crystal  case  theory  remark  BDE at 0 K [eV]
gas-phase dissociation BMe2(OSiH3) → BMe(OSiH3) + CH3  -  ωB97M-V//ωB97X-D3(BJ)  not checked against measurements  4.43
loss of CO from Ir(CO)(NH<sub>3</sub>) to give Ir(NH<sub>3</sub>) in the gas phase  -  B2GP-PLYP-D3(BJ)//ωB97X-D3(BJ)  not checked against measurements; spin-contaminated  3.77
gas-phase dissociation InBr3(SMe2) → InBr3 + Me2S  -  B2GP-PLYP-D3(BJ)//ωB97X-D3(BJ)  not checked against measurements  1.17
gas-phase dissociation SiMe3(iBu) → SiMe3 + iBu  -  ωB97M-V//ωB97X-D3(BJ)  not checked against measurements  3.87
gas-phase dissociation SiMe3(dmp) → SiMe2(dmp) + CH3  dmp: 3-dimethylaminopropyl  ωB97M-V//ωB97X-D3(BJ)  not checked against measurements  3.99
removal of one chlorine atom from an isolated MoCl<sub>2</sub>I molecule to leave MoClI  -  r²SCAN-D4//ωB97X-D3(BJ)  not checked against measurements  4.01
fragmentation of SiI into silicon and iodine atoms in the vapor phase  -  CCSD(T)//ωB97X-D3(BJ)  not checked against measurements  2.95
gas-phase dissociation HCOOMe → OCH3 + HCO  parent molecule: methyl formate  r²SCAN-D4//ωB97X-D3(BJ)  not checked against measurements  4.04
the gas-phase dissociation TaCl3(OH) → TaCl3 + OH  -  r²SCAN-D4//ωB97X-D3(BJ)  not checked against measurements; a ground state's spin is unsure  4.88
loss of OAc from Ir(OAc)<sub>3</sub> to give Ir(OAc)<sub>2</sub> in the gas phase  -  ωB97M-V//ωB97X-D3(BJ)  not checked against measurements  3.45
the gas-phase dissociation i-C3F7 → CF3CCF3 + F  parent molecule: heptafluoroisopropyl radical  r²SCAN-D4//ωB97X-D3(BJ)  not checked against measurements  5.07
the gas-phase dissociation Si(SiH3)F2 → SiF2 + SiH3  -  r²SCAN-D4//ωB97X-D3(BJ)  not checked against measurements  1.38